Crystal, Space group, Functional, Result, measured
ordered W0.6Mo0.4O3, "P2_1/m, No. 11", r2SCAN+U+rVV10, calculated density 6.66 g/cm3; decomposition energy ΔEd (compound minus competing phases) 57 meV atom⁻¹, -
CdCu2SiS4, "C2/m, No. 12", r2SCAN+rVV10, calculated density 4.18 g/cm3; decomposition energy ΔEd (compound minus competing phases) 99 meV atom⁻¹; E_coh 3.88 eV per atom, "CdCu2SiS4 (orthorhombic, Pmn21): density = 4.27 g/cm³ (X-ray density)"
RuMn4SiB2, "I4/mcm, No. 140", DFT (r2SCAN), calculated density 7.12 g/cm3; decomposition energy ΔEd (compound minus competing phases) 88 meV atom⁻¹; E_coh 4.89 eV per atom; DOS at EF 0.49 per eV per atom, -
Na3CrO4 (sodium chromium oxide), "P-42m, No. 111", DFT (r2SCAN), calculated density 2.66 g/cm3; decomposition energy ΔEd (compound minus competing phases) 44 meV atom⁻¹; E_coh 4.20 eV per atom, -
molybdenum monocarbide (MoC), "I4_1md, No. 109", DFT-LDA, calculated density 8.96 g/cm3; decomposition energy ΔEd (compound minus competing phases) 21 meV atom⁻¹; DOS at EF 0.19 per eV per atom, "MoC (hexagonal): density = 8.8 g/cm³ (theoretical density, approximate)"
CsAlTe2, C2/c, r2SCAN+rVV10, calculated density 4.31 g/cm3; decomposition energy ΔEd (compound minus competing phases) 11 meV atom⁻¹; E_coh 3.38 eV per atom, -
Ba2MgS3 (barium magnesium sulfide), "Pnma, No. 62", r2SCAN+rVV10, calculated density 4.00 g/cm3; decomposition energy ΔEd (compound minus competing phases) 0 meV atom⁻¹; E_coh 4.77 eV per atom, -
Al2MgSiP4, "I-42m, No. 121", DFT (r2SCAN), calculated density 2.31 g/cm3; decomposition energy ΔEd (compound minus competing phases) 8 meV atom⁻¹; E_coh 4.02 eV per atom, -
Sr2La2Se5 (strontium lanthanum selenide), "P-3m1, No. 164", r2SCAN+rVV10, calculated density 4.91 g/cm3; decomposition energy ΔEd (compound minus competing phases) 113 meV atom⁻¹; E_coh 5.14 eV per atom, -
LaNiO3 (lanthanum nickel oxide), "R-3c, No. 167", r2SCAN+U, calculated density 7.16 g/cm3; DOS at EF 0.134 per eV per atom, "density = 7.212 g/cm³ (perovskite, from unit-cell volume)"
Mg-Hf-Pt compound MgHfPt5, "P4/mmm, No. 123", DFT (r2SCAN), calculated density 16.45 g/cm3; decomposition energy ΔEd (compound minus competing phases) 218 meV atom⁻¹; E_coh 5.99 eV per atom; DOS at EF 0.55 per eV per atom, -
Na3Al3Sb4, I-43d, DFT (r2SCAN), calculated density 4.15 g/cm3; E_coh 2.68 eV per atom, -